Calculated properties

1. C$_{13}$HF$_9$N$_2$ in P$\bar{1}$, No. 2: r2SCAN+rVV10 density-of-states mass of conduction electrons 11 m₀, effective density of states in the conduction band at 300 K 8.6e+20 cm⁻³, gap to the next-higher conduction band 0.07 eV, hole density-of-states effective mass 25 m₀, effective density of states in the valence band at 300 K 3.2e+21 cm⁻³, energy separation between the two highest valence bands 0.00 eV
2. In2AlCrO6 in R3: r2SCAN+U first-order pressure coefficient of the electronic gap -0.8 meV/GPa, theoretical band-gap deformation potential dE_g/d ln V 0.15 eV, theoretical volume deformation potential of the minimum direct band gap -1.04 eV, slope of ln(magnetic moment) vs. ln(volume) 0.16, bulk modulus (K) 189 GPa
3. MoSi2-type OsAl$_2$: r²SCAN r2SCAN band gap without spin-orbit coupling 0.46 eV
4. Ca$_2$Pd$_4$Sn$_3$Bi in P$\bar{4}$m2, No. 115: r²SCAN V/N 23.1 Å³/atom
5. Y$_2$ScTe$_4$ in C2/m, No. 12: r2SCAN+rVV10 elastic tensor component C$_{44}$ 31.6 GPa, elastic tensor component C$_{55}$ 30.8 GPa, elastic tensor component C$_{66}$ 23.7 GPa, elastic tensor component C$_{15}$ -5.5 GPa, elastic tensor component C$_{25}$ 7.1 GPa, elastic tensor component C$_{35}$ 12.0 GPa
6. La$_8$CoIrPt$_2$ in P2/m, No. 10: r²SCAN plasma frequency 2.46 eV, v$_F$,rms 3.32 ×10⁵ m/s, figure of merit ρ$_{0λ}$ 29.1 ×10⁻¹⁶ Ω m², minimum unscreened plasma frequency 2.07 eV, ħω_p (max) 3.07 eV, resistivity scaling figure of merit ρλ for the best axis 19.2 ×10⁻¹⁶ Ω m²
7. CaFe$_2$AmO$_6$ in P2$_1$, No. 4: r2SCAN+U closest Fe–O contact distance 1.95 Å, closest Am–O contact distance 2.20 Å, closest Ca–O contact distance 2.31 Å
8. Sr$_4$N$_2$Se in Cmcm, No. 63: r2SCAN+SOC spin splitting ΔE$_{VB}$ 0.00 meV, linear-in-k valence-band spin-splitting parameter 0.00 eV Å, CB spin splitting 0.00 meV, spin-splitting coefficient α$_{CB}$ 0.00 eV Å